With r2SCAN ΔSCF, we obtain for the complex formed by Si incorporated on the B sublattice and S incorporated on the N sublattice in zinc-blende boron nitride (charge 0, atom: N with 2 B at 1.42 Å and 1 Si at 1.64 Å, 1.6 Å from the defect) (remark: such values missed their lab check) a N 1s core-electron binding energy shift (ΔCEBE) relative to the pristine lattice of -2.79 eV, an initial-state N 1s binding-energy shift with respect to the pristine crystal of -2.46 eV and a screening contribution to the N 1s binding-energy shift with respect to the pristine crystal of -0.33 eV.
Calculations on the etch step (*O)SiF3 + HCl(g) + H2O(g) → *OH + H2O(g) + SiClF3(g) (HCl breaking the last Si-O back bond, with H2O as the proton's relay; once the site has reacted with 2 HF) on amorphous SiO2 slab with an areal density of 4.1 OH per nm² (initial Si site coordination: 3 F at 1.56/1.57/1.57 Å + 1 O at 1.60 Å, A_cell = 1.45 nm²) with ωB97M-V//r2SCAN+rVV10 (remark: not checked against measurements; a proton is already shared or passed in the adsorbed state; one patch of a glass that a learned potential made; one site of one small amorphous model; the surface is metastable, as it has a lower form) yield an E_ads of both molecules together before reaction (negative if bound) of -0.89 eV.
With r2SCAN on HSE06 geometries, we obtain for Hg incorporated on the Hf sublattice in baddeleyite-type hafnium oxide (charge -1, spin 1/2, about C1 symmetry, nucleus: Hg with 6 O at 2.12 to 2.40 Å, part of the defect, 2.21 Å from the atom with the most spin) (remark: the isotropic part lacks core polarization) a ¹⁹⁹Hg isotropic hyperfine coupling constant A_iso of -1304 MHz and an anisotropic ¹⁹⁹Hg hyperfine constant b (A∥ = a + 2b) of -117 MHz.
With r2SCAN-D4/SMD//B3LYP-D4, we obtain for the aqueous oxidation of the Si-Si bond of SiH2-SiH2 in the ring SiH2(SiH2)5 (a cluster model of amorphous silicon) by H2O2 (stepwise oxidation mechanism, 3 additional explicit waters, etchant concentration 1 mol/L) (remark: this method missed its lab check; the change with temperature is unreliable) a log10 of the reaction rate per bond in 1/s from the Eyring equation at 80 °C with 1 M etchant of -1.9.
Calculations on the gas-phase protolysis InCl3 + PH3 → In(PH2)Cl2 + HCl with ωB97M-V//ωB97X-D3(BJ) yield an Eckart tunneling coefficient of the highest-lying transition state at 100 °C of 1.8, an Eckart tunneling coefficient of the highest-lying transition state at 200 °C of 1.4, an Eckart tunneling coefficient of the highest-lying transition state at 300 °C of 1.3 and an Eckart tunneling coefficient of the highest-lying transition state at 400 °C of 1.2.
Calculations on the reaction N-Zr(C5H5)(NH2)2* + NH3 → N-Zr(NH2)3* + CpH (co-reactant's ligand exchange; following N-H* + ZrCp(NMe2)3 → N-Zr(C5H5)(NMe2)2* + HNMe2 and then N-Zr(C5H5)(NMe2)2* + NH3 → N-Zr(C5H5)(NH2)(NMe2)* + HNMe2 and then N-Zr(C5H5)(NH2)(NMe2)* + NH3 → N-Zr(C5H5)(NH2)2* + HNMe2; the grafted Zr is bonded to one NH of the surface) on β-Si3N4(0001) with respective NH2 and NH surface densities of 6.0 and 6.0 nm⁻² (1.50 nm² supercell) with HSE06-D3(BJ)//r2SCAN+rVV10 yield a lowest unoccupied energy level of the product slab with respect to vacuum, without any gaseous by-product of -0.90 eV.
Calculations on gaseous [AlF3]2 (name: aluminium trifluoride dimer) with binary-encounter-Bethe (BEB) theory on G0W0 levels//ωB97X-D3(BJ) (remark: not checked against measurements) yield an electron energy at the peak of the ionisation cross section of 114 eV.
Calculations on hydroxylated α-Al2O3(1-102) with 4.1 terminal OH and 4.1 bridging OH per nm², with CH4 adsorbed (not dissociated, surface concentration 0.82E14 cm-2) with r2SCAN+rVV10 yield a net charge of the adsorbed species by Bader partitioning of 0.00 e and a VL shift upon adsorption of 0.00 eV.
With PBE0-D3(BJ)/SMD//B3LYP-D4, we obtain for neutral aqueous hydrolysis of Si(OH)F2–OSiH3 (a cluster mimicking SiO2) at the Si–O bond (neat H₂O, associative path, 2 added explicit H₂O) (remark: this method missed its lab check) a complexation free energy at 25 °C (reactant complex minus separated reactants) of 5.9 kJ/mol, a ΔG_TS1 referenced to the separate reactants (Si–O bond making and H transfer, T = 25 °C) of 55.1 kJ/mol, a G(first intermediate, adduct) − G(separated reactants) at 25 °C of 34.2 kJ/mol, a G_rel of the 2nd TS (H transfer, 25 °C, reference: reactants at infinite separation) of 37.9 kJ/mol, a Gibbs free energy change from the separated reactants to the second intermediate, an adduct, at 25 °C of 37.5 kJ/mol and a free energy of the third transition state (Si-O bond breaking) with respect to the isolated reactants at 25 °C of 45.1 kJ/mol.
With HSE06-D3(BJ)//r2SCAN+rVV10, we obtain for the reaction Si-H* + SiH3(NiPr2) → Si-NiPr2* + SiH4 (ligand's swap with surface hydrogen) on 2×1-reconstructed Si(100) surface with each dimer atom capped by a single hydrogen atom (1.18 nm² supercell) (remark: its k-points omit Γ, so the gap may be too wide) a lowest unoccupied energy level of the product slab with respect to vacuum, without any gaseous by-product of -2.92 eV.
With DFT (PBEsol), we obtain for the band of the scissor of CH2 bonded to C and three Ru (one mode per cell) at the reacting site before the step ZnEt* → Zn* + Et* (earlier: ZnEt2 dissociates at its bond to Et) on Ru(0001) (clean) (cell area 1.0 nm²) (remark: not checked against measurements) an IIR per cell (E ⊥ surface) of 0.1 km/mol.
Calculations on Ti-for-Si substitution at the Σ9 (221)[1-10] STGB of fluorite-structured CoSi2 (segregant areal density 0.79 nm^-2) with DFT (r2SCAN) yield a shortest Ti-Si contact of 2.47 Å, a shortest Ti-Co contact of 2.61 Å, a net atomic charge of the Ti solute from Bader analysis of 1.34 e and a segregation-induced normal expansion of the grain boundary, relative to the undecorated boundary of -0.04 Å.
Calculations on the sublimation In2(C4H7O3)2(Me)4(s) → In2(C4H7O3)2(Me)4(g) (C4H7O3 has SMILES COC(=O)C(C)[O-]) (molecular crystal, space group P21) with rev-vdW-DF2 (remark: this method missed its lab check on differences between like compounds) yield a zero-point energy change on sublimation of -7.9 kJ/mol.
Calculations on a single antimony adatom at an A-type step, with its square microfacet, on Al(111) with transition-state theory on PBEsol with r2SCAN+rVV10's prefactor (remark: the same calculation in r2SCAN+rVV10 missed its lab check on barriers; the prefactor is assumed, and may be tenfold off) yield a step-down rate per path via exchange with a step-edge atom at 25 °C of 380000 s⁻¹, a step-down rate per path via exchange with a step-edge atom at 100 °C of 8.6e+06 s⁻¹, a step-down rate per path via exchange with a step-edge atom at 250 °C of 3e+08 s⁻¹ and a step-down rate per path via exchange with a step-edge atom at 400 °C of 2.2e+09 s⁻¹.
Calculations on the complex formed by Si incorporated on the Zr sublattice and Ga incorporated on the Zr sublattice in monoclinic zirconia (lowest-energy configuration for each charge state) with DFT (r2SCAN) (remark: not checked against measurements) yield a min eig(Pij), elastic dipole tensor, q = -1, EF − E_VBM = 0 (positive for expansion) of -15.7 eV, a middle of the three eigenvalues of the elastic dipole P, charge state q = -1, Fermi level pinned at the VBM, P > 0 for expansion of -3.9 eV and a largest principal elastic dipole component, q = -1, Fermi level referenced to and set at the VBM (positive sign for lattice dilation) of 7.5 eV.
With LDA on r2SCAN+rVV10 geometries, we obtain for a ferroelectric Pca2_1 Hf0.5Zr0.5O2(001) film sandwiched between Mo(110) electrodes under short-circuit conditions (8 cation planes thick, ordered alloy, bcc Mo strained to fit the film, single domain, polarization counted from cubic fluorite, with Ge in place of all the outermost cations at its top interface) (remark: not checked against measurements; an interface reacted; such voltages were far off in lab checks, mostly with the wrong sign) a built-in potential at zero displacement field (top minus bottom electron barrier) of 0.50 V.